We ran r²SCAN on ordered Hf₁.₅Zr₀.₅N [C2/m, #12] and found that its density is 11.52 g/cc, its energy relative to competing phases is 9 meV/atom, its cohesion energy is 7.08 eV atom⁻¹ and its electronic DOS g(EF) is 0.73 per eV per atom.
When the (0001) facet of Pt₈PTe₇ [R3m, #160] is calculated with the study of adsorption in HSE06 (starting from r2SCAN's structures) (remark: on one of two sides that nearly tie), the CO adsorption energy (HSE06) is 0.02 eV and the HSE06 adsorption energy difference E_ads(H) − E_ads(CO) is -0.27 eV.